harmonic transition-state theory on r2SCAN+rVV10//rev-vdW-DF2 run on the reaction CHCHCHCHCCH* + O* → CHCHCCHCCH* + OH* on Ir(100) (remark: the same calculation in rev-vdW-DF2 missed its lab check on barriers) finished: log10 of the forward rate constant in s⁻¹ (200 °C, per site at unit coverages) = 0.9, log10 of the forward rate constant in s⁻¹ (300 °C, per site at unit coverages) = 3.0, log10 of the forward rate constant in s⁻¹ (400 °C, per site at unit coverages) = 4.5, log10 of the backward rate constant in s⁻¹ (300 °C, per site at unit coverages) = 0.6
harmonic transition-state theory on r2SCAN+rVV10//rev-vdW-DF2 run on Nb(CH3)3Cl2* dissociation into Nb(CH3)3Cl* and Cl* on Si-terminated NbSi2(10-12) with 5.2 preadsorbed I atoms per nm², 1.53 nm² cell (remark: the same calculation in rev-vdW-DF2 missed its lab check on clean surfaces' barriers; the surface itself rearranges; the layer rearranges into a higher form than its reference, and a lower one may exist; may be too fast, as any rise to the separated fragments isn't counted) finished: log10 of the forward rate constant in s⁻¹ (200 °C) = -13.6, log10 of the forward rate constant in s⁻¹ (300 °C) = -10.0, log10 of the forward rate constant in s⁻¹ (400 °C) = -7.5, log10 of the reaction probability per collision from the gas (300 °C, if the layer doesn't block it) = -21.1
harmonic transition-state theory on RPBE//rev-vdW-DF2 run on the reaction Mo((CH3)3CN)2Cl2* → Mo((CH3)3CN)Cl2* + (CH3)3CN* on Mo(110) precovered with 9.1 CO per nm², 1.75 nm² cell (remark: the surface itself rearranges; the layer rearranges into a higher form than its reference, and a lower one may exist; it may split as it lands; a ligand has nearly left the adsorbed molecule; the barrier may be far too high, as the path may not begin at the reactant's lowest pose; only an estimate, as no saddle converged; may be too fast, as any rise to the separated fragments isn't counted; the reactant is unbound in this method, so this means little) finished: log10 of the forward rate constant in s⁻¹ (200 °C) = 9.9, log10 of the forward rate constant in s⁻¹ (300 °C) = 10.7, log10 of the forward rate constant in s⁻¹ (400 °C) = 11.2
harmonic transition-state theory on RPBE//rev-vdW-DF2 run on cleavage of SiCl4* into SiCl3* and Cl* on the (111) face of Ni/Si-terminated NiSi predosed with 1.3 iPr-amd per square nanometre, 1.54 nm² cell, iPr-amd: N,N'-diisopropylacetamidinate (remark: DFT didn't follow the whole path; may be too fast, as any rise to the separated fragments isn't counted; the reactant is unbound in this method, so this means little) finished: log10 of the forward rate constant in s⁻¹ (200 °C) = -4.5, log10 of the forward rate constant in s⁻¹ (300 °C) = -1.6, log10 of the forward rate constant in s⁻¹ (400 °C) = 0.4
harmonic transition-state theory on RPBE//rev-vdW-DF2 run on reaction Al(N(CH3)2)(Cp)* → Al(N(CH3)2)* + (Cp)* on Al/Cu-terminated θ-CuAl2(101) finished: log10 of the forward rate constant in s⁻¹ (200 °C) = 6.6, log10 of the forward rate constant in s⁻¹ (300 °C) = 7.6, log10 of the forward rate constant in s⁻¹ (400 °C) = 8.4, log10 of the backward rate constant in s⁻¹ (300 °C, per site at unit coverages) = 10.5
harmonic transition-state theory on optB88-vdW//rev-vdW-DF2 run on Rh(CH2CHCH2)(CO)2(a) → Rh(CH2CHCH2)(CO)(a) + CO(a) on Rh(111) precovered with 2.0 × 10¹⁴ CH2CHCH2/cm², 1.01 nm² cell (remark: the same calculation in rev-vdW-DF2 missed its lab check on clean surfaces' barriers; no saddle, as the path falls straight to the products; may be too fast, as any rise to the separated fragments isn't counted) finished: log10 of the forward rate constant in s⁻¹ (200 °C) = 13.0, log10 of the forward rate constant in s⁻¹ (300 °C) = 12.9, log10 of the forward rate constant in s⁻¹ (400 °C) = 12.8, log10 of the reaction probability per collision from the gas (300 °C, if the layer doesn't block it) = 0.0
harmonic transition-state theory on RPBE//rev-vdW-DF2 run on the reaction NH* → H* + N* on Si-terminated HfSi(210) (axes b < c < a) finished: log10 of the forward rate constant in s⁻¹ (200 °C) = -3.2, log10 of the forward rate constant in s⁻¹ (300 °C) = -0.3, log10 of the forward rate constant in s⁻¹ (400 °C) = 1.8, log10 of the backward rate constant in s⁻¹ (300 °C, per site at unit coverages) = 2.7
harmonic transition-state theory on optB88-vdW//rev-vdW-DF2 run on reaction Ru(hfac)2(CO)2* → Ru(hfac)(CO)2* + hfac* on Ru(0001) precovered with 5.0 H per nm², 1.59 nm² cell, hfac: hexafluoroacetylacetonate (remark: the same calculation in rev-vdW-DF2 missed its lab check on clean surfaces' barriers; the search may have missed a lower arrangement of the layer; DFT didn't follow the whole path; may be too fast, as any rise to the separated fragments isn't counted) finished: log10 of the forward rate constant in s⁻¹ (200 °C) = 6.3, log10 of the forward rate constant in s⁻¹ (300 °C) = 7.7, log10 of the forward rate constant in s⁻¹ (400 °C) = 8.7